monoclinic BaBi₂O₄ (space group C2/m), O self-interstitial (Oᵢ) by the study of a defect (r2SCAN+rVV10, against HSE06's band edges) → defect formation energy for a midgap Fermi level, minimized over the allowed atomic chemical potentials 1.32 eV, midgap interstitial formation energy E_form relative to the elemental phase 0.18 eV